[DFT (PBEsol)] BiHgAsSe in R3m, rhombohedral: enthalpy of formation = 0.0 eV per atom